DFT results

1. amorphous In-Zn-O with In:Zn = 1:1, O atom (bonded to 2 In and 2 Zn; 3.69 Å from the defect) at an O vacancy with one H 3.6 Å away (charge -1; as H on metal; the missing O was bonded to 1 In and 3 Zn; the metals nearest to the vacant site are In at 2.0 Å, Zn at 2.1 Å, In at 2.4 Å, In at 2.6 Å and Zn at 3.1 Å): DFT-r2SCAN (remark: such values missed their lab check; a learned potential made the glass; it may ionize in a larger cell; metals trap two of the electrons, and in HSE06 such forms are almost never as stable as charge +1) quadrupole coupling C_Q of ¹⁷O 1.55 MHz, field-gradient asymmetry η 0.16
2. HN(CH3)2* → N(CH3)2* + H* step on a η2-CuAl(001) slab with Al/Cu termination, Miller indices referred to axes b < c < a: rev-vdW-DF2 N-H distance in the transition state (breaking bond) 1.57 Å, magnitude of the transition state's imaginary frequency (rigid slab) 1065 cm-1, net Bader charge on the adsorbate in the transition state -0.94 e, zero-point correction to the forward barrier -0.25 eV
3. HfO2 (P42/nmc), Ca on Hf's site, with the pure elements as reservoirs: DFT-HSE06 (remark: a hybrid suits this metal reservoir poorly; not checked against measurements) formation energy with Fermi level at valence band top (charge 0) 5.94 eV
4. TiSi2 (titanium disilicide) (Fddd), C54 phase, b < a < c setting, under hydrostatic tension: DFT-r2SCAN (remark: past the first instability in r2SCAN) distance between the Ti-Si neighbours that the load stretches most (at 9% mean linear strain) 3.196 Å
5. luzonite Ga3AlAs4, Sn_Ga center, ordered compound, μi set to the pure elements: r2SCAN with HSE06 band edges (remark: not checked against measurements) formation energy with Fermi level in mid gap 1.05 eV, most stable charge with Fermi level in mid gap 1 e
6. gas-phase dissociation ScEt3⁺ → ScEt2 + C2H5⁺: ωB97M-V//ωB97X-D3(BJ) (remark: not checked against measurements) dissociation energy at 0 K 3.75 eV
7. O monovacancy near the interface of SnO(001) capped with amorphous Al2O3, 1.7 Å into the amorphous Al2O3 from interface 1, total charge 0, reaction: the O vacancy + H2 → 2 H on its cations: HSE06+D3(BJ) + transition-state theory with a kT/h prefactor (remark: one path at one site in one model; not checked against measurements) log10 of the zero-point-corrected forward rate per second (at 125 °C) 2.3, log10 of the zero-point-corrected forward rate per second (at 400 °C) 6.9, log10 of the zero-point-corrected reverse rate per second (at 125 °C) -6.5, log10 of the zero-point-corrected reverse rate per second (at 400 °C) 1.7
8. HfZrO4 (HZO) (P-1), K_i center, atomically ordered alloy: r2SCAN with HSE06 band edges (remark: a lower state may be missing) zero phonon line (hole capture at charge 0) 4.68 eV, relaxation energy (hole capture at charge 0) 0.61 eV, emission width at 300 K (hole capture at charge 0) 0.51 eV